Computed values

- TlOCl (R-3m): r2SCAN+rVV10 calculated band gap E<sub>g</sub> of an isolated single layer 1.56 eV
- PrHCl<sub>2</sub> (P6<sub>3</sub>/mmc, No. 194): optB86b-vdW (remark: 4f levels left out) calculated band gap E<sub>g</sub> of an isolated single layer 4.48 eV
- PbBaF<sub>4</sub> (P4/nmm, No. 129): r2SCAN+rVV10 calculated band gap E<sub>g</sub> of an isolated single layer 5.22 eV
- Ca3Y4Te5Br8 (C2/m): r2SCAN+rVV10 calculated band gap E<sub>g</sub> of an isolated single layer 1.27 eV
- Be2(BH4)F3 (P-1): r2SCAN+rVV10 calculated band gap E<sub>g</sub> of an isolated single layer 7.97 eV
- W2TeSeS2 (Pm): r2SCAN+D4 calculated band gap E<sub>g</sub> of an isolated single layer 1.59 eV
- TlSbP2Se6 (R3): vdW-DF-cx calculated band gap E<sub>g</sub> of an isolated single layer 1.12 eV